Computed values

MACE-MPA-0 (machine-learned potential) run on orthorhombic Cd2ZnO3 (Immm, no. 71) finished: volume = 12.4 Å³/atom
PBEsol run on cubic ordered SrTe0.75Se0.25 (Pm-3m, no. 221) finished: formation energy from the elements = -1.79 eV per atom
PW91 run on wurtzite zinc selenide finished: calculated Eg^dir = 1.361 eV; vs observed: band gap = 2.8 eV (wurtzite, 300 K, direct)
HSE03 run on trigonal In3GaTe2Se2 (P3m1, no. 156), uniaxially strained by +0.5% along [1-100] finished: calculated Eg^dir = 0.632 eV
PBE+U run on monoclinic CaV2Al2O7 (C2/c, no. 15) finished: net magnetization = 0.00 Bohr magnetons per atom
PBEsol run on tetragonal Cs3TaO8 (I-42m, no. 121) finished: volume = 18.6 Å³/atom
GFN1-xTB (tight binding) run on wurtzite SiGe (P63mc), +1.2% uniaxial strain along [11-20] finished: calculated Eg^dir = 0.911 eV
LDA run on tetragonal ZrTaCN (P4/mmm, no. 123) finished: mean density of states in a window of roughly ±0.2 eV centred on EF = 0.332 states/eV per atom, average Fermi velocity = 8.659 10⁵ m/s
PBEsol run on orthorhombic ordered Ta0.5Nb0.5N (Imm2, no. 44), (001) in-plane biaxial strain of +1.5% finished: a-axis length = 2.929 angstrom, cell parameter along the b axis = 2.929 angstrom, unit cell dimension c = 10.14 angstrom, volumetric mass density = 11.52 g/cm3, mean nearest-neighbour distance = 2.230 angstrom, shortest Nb–X distance (X in the first shell) = 2.235 angstrom
LDA run on tetragonal ThPt2Si2 (I4/mmm, no. 139), -3.6% biaxial (100) strain at constant perpendicular cell length finished: mean density of states in a window of roughly ±0.2 eV centred on EF = 0.455 states/eV per atom
PBE run on tetragonal MnRu15Al4 (P4/mmm, no. 123) finished: largest local magnetic moment (spin contribution) = 1.950 μ_B
r2SCAN run on hexagonal silicon carbide (P6_3mc, no. 186) finished: a-axis length = 3.078 angstrom, unit cell dimension c = 40.28 angstrom, volumetric mass density = 3.225 g/cm3, mean nearest-neighbour distance = 1.884 angstrom, min. NN distance for Si = 1.883 angstrom; vs observed: SiC (moissanite, P63mc): density = 3.22 g/cm³ (synthetic)
PET-OMAD-S (machine-learned potential) run on tetragonal ordered CdSe0.5Te0.5 (P-4m2, no. 115) finished: bulk modulus = 45 GPa
PBE run on orthorhombic CsLiTa2O6 (Pmm2, no. 25) finished: volume = 19.4 Å³/atom
WC run on TiZrS4 (P3m1), -1.5% uniaxial strain along [11-20] (remark: doubtful: the gap is so narrow that the bands may be inverted) finished: me* = 0.90 mₑ
PBE run on monoclinic NbVO5 (Cm, no. 8) finished: mh* (harmonic average over directions) = 2.372 mₑ